Calculated properties

Calculations on Sn3S5Se in P3m1 (-2.25% biaxial strain in the (0001) plane) with PBE+D3(BJ) yield a total energy per atom referenced to zero strain of 11.10 meV per atom and an average in-plane normal stress (+ tensile, − compressive) of -3.516 GPa.

Calculations on Ge4SnSiN8 in No. 160 (-0.5% biaxial strain in the (0001) plane) with PET-OMat-S+D3(BJ) (machine-learned potential) yield a total energy per atom referenced to zero strain of 0.920 meV per atom and an average in-plane normal stress (+ tensile, − compressive) of -2.885 GPa.

With Vashishta (force field), we obtain for SiO2 in Fd-3m (-1.2% uniaxial strain along [001]) a total energy per atom referenced to zero strain of 0.309 meV per atom and a σ (uniaxial, tension positive) of -0.440 GPa.

Calculations on Ca2Hg3Ge in No. 166 (+2% uniaxial strain along [11-20]) with PET-OMat-S (machine-learned potential) yield a total energy per atom referenced to zero strain of 1.002 meV per atom and a σ (uniaxial, tension positive) of 0.621 GPa.